Simulation summary

tetragonal CaAuZn2Ga (I4mm, no. 107); r²SCAN; density ρ 7.487 g/cm3; mean NN distance 2.664 Å; lattice parameter a 4.179 Å; Ca-site bond length averaged over the 16 nearest neighbours 3.345 Å
rhombohedral In3Ga4P4As3 (R3m, no. 160), -4.5% biaxial strain parallel to (0001); DFT-LDA; calculated electronic band gap 0.00 eV
tetragonal VIr4Ni3 (I4/mmm, no. 139); r²SCAN; elastic constant C33 383.2 GPa; elastic constant C44 185.7 GPa; νH 0.292; polycrystalline P-wave velocity 5.494 km/s; isotropic aggregate VS 2.979 km/s; Debye temperature (elastic) 424.3 K
orthorhombic Ca5Ga2N4 (Cmce, no. 64); HSE (remark: doubtful: it includes the strain energy of another functional's geometry); enthalpy of formation -0.77 eV atom⁻¹
orthorhombic dicobalt germanide (Pnma, no. 62), uniaxial [010] strain of -1.6%; GGA-PBEsol; longest Ge–X distance (X = first-shell neighbor) 2.648 Å; mean strain normal to the load axis 0.505 %
rhombohedral Al4B3N3As4 (R3m, no. 160); vdW-DF-C09; DOS near EF (about ±0.4 eV) 0.200 states/eV per atom
tetragonal TiTaNiCu2 (P4/nmm, no. 129), -3.6% biaxial strain parallel to (110); r2SCAN+rVV10; DOS near EF (about ±0.2 eV) 0.509 states/eV per atom
CuCdGaS3 (Cm), P1 order with 57% unlike pairs; GGA-PBEsol; average volume per atom 20.2 Å3/atom
MnHgTe2 (R-3m), spins parallel; r²SCAN; net spin moment 0.86 Bohr magnetons per atom
In3Ga4N6As (Cm); PET-OMat-S (machine-learned potential); minimum optical phonon frequency ω_min at the Γ point (imaginary modes negative) 79.17 cm⁻¹
rhombohedral Sc2InS (R-3m, no. 166), uniaxial [1-100] strain of +1.5%; GGA-PBEsol; DOS near EF (about ±0.2 eV) 0.496 states/eV per atom; Fermi velocity averaged over the Fermi surface 3.985 10⁵ m/s; strain-induced change in total energy 1.424 meV atom⁻¹; uniaxial stress σ (positive in tension) 1.434 GPa
monoclinic CaGe4O9 (C2, no. 5); MACE-MPA-0 (machine-learned potential); average volume per atom 12.6 Å3/atom
2H-strontium nickelate, uniaxial [1-100] strain of +1.5%; GGA-PBEsol; average volume per atom 11.8 Å3/atom
Co15AgSn4 (P4/mmm); PET-OMat-S (machine-learned potential); minimum optical phonon frequency ω_min at the Γ point (imaginary modes negative) 46.02 cm⁻¹
Ti2Ni5 (R-3m); MACE-MPA-0 (machine-learned potential) (remark: without LO-TO splitting); top zone-centre optical mode 278 cm⁻¹
tetragonal TiAg2Al (P4/mmm, no. 123), with the lattice vectors of TiCu2Al; HSE; DOS near EF (about ±0.2 eV) 0.590 states/eV per atom; Fermi velocity averaged over the Fermi surface 5.427 10⁵ m/s
C8H6Br2N2 (Pca21); PET-MAD-S 1.6+D3(BJ) (machine-learned potential); minimum optical phonon frequency ω_min at the Γ point (imaginary modes negative) 21.23 cm⁻¹
Zr3CO (R-3); SevenNet-0 (machine-learned potential); modulus of rigidity (Hill average) 45.04 GPa; aggregate Young's modulus Y (VRH) 122.9 GPa; elastic constant C11 218.8 GPa; elastic constant C12 119.0 GPa; elastic constant C13 121.5 GPa; elastic constant C33 202.9 GPa
orthorhombic PdIn (Cmcm, no. 63); r²SCAN; calculated electronic band gap 0.00 eV [measured: PdIn (B2, Pm-3m): band gap 0 eV (a metal, no gap)]
tetragonal Mg8S3Se4Te (P4/mmm, no. 123); r²SCAN; density ρ 3.779 g/cm3; mean NN distance 2.627 Å; lattice parameter a 3.860 Å; unit-cell parameter c 21.66 Å; Mg-site bond length averaged over the 6 nearest neighbours 2.723 Å
La6Sn3O2 (I4/mmm), +1.6% biaxial strain in the (001) plane; r²SCAN; calculated electronic band gap 0.00 eV
tetragonal MnNiZn6 (I4/mmm, no. 139); r²SCAN; net spin moment 0.00 Bohr magnetons per atom
Mg2HgZnSe3S (Cm), at 1.5 GPa; MACE-MPA-0 (machine-learned potential); average volume per atom 25.4 Å3/atom
orthorhombic Au9Zn2Cu (Cmmm, no. 65); r2SCAN+rVV10; DOS near EF (about ±0.4 eV) 0.279 states/eV per atom
Mg2Cd4Se5S (P1); PET-OMat-S (machine-learned potential); minimum optical phonon frequency ω_min at the Γ point (imaginary modes negative) 38.96 cm⁻¹
MnSnS4 (P2/m), spins alternating (100) planes; HSE; calculated electronic band gap 0.61 eV
rhombohedral In2Ga2Sb3As (R3m, no. 160); PET-OMAD-S (machine-learned potential) (remark: without LO-TO splitting); top zone-centre optical mode 214 cm⁻¹
BeZnSe2 (Cm); HLE17; calculated electronic band gap 3.16 eV
MgBi2O4 (C2/m), on the lattice of CdBi2O4; GGA-PBEsol (remark: doubtful); orientationally averaged effective hole mass (harmonic average) 1.006 m_e
cubic CuInSn (F-43m, no. 216); HSE; average volume per atom 21.6 Å3/atom
tetragonal LaCr2Si2 (I4/mmm, no. 139), uniaxial [110] strain of +0.8%; GGA-PBEsol; DOS near EF (about ±0.2 eV) 0.520 states/eV per atom; largest atomic spin magnetic moment 2.247 μB; strain-induced change in total energy 0.561 meV atom⁻¹; uniaxial stress σ (positive in tension) 1.290 GPa
monoclinic SnBiSbTe4 (P21/m, no. 11); r2SCANh; calculated minimum direct band gap 0.881 eV